At the PBEsol+U level, Rh substituting for Co in a sheet of CoAlCl6 (1 in 4) shows an electron affinity χ of 5.4 eV.

At the r2SCAN meta-GGA level, the (11-20) surface of LiAgC2 (space group P-6m2) (9.4 Å thick layer) shows an electron affinity χ of 4.2 eV.

According to r2SCAN meta-GGA, the (010) surface of Fr2Tl3I5 (space group C2/m) (7.6 Å thick layer) has an electron affinity χ of 1.9 eV.

According to HISS, the (001) surface of MnTiF6 (manganese(II) hexafluorotitanate) (space group Fm-3m) (11.9 Å thick layer) has an electron affinity χ of 4.4 eV.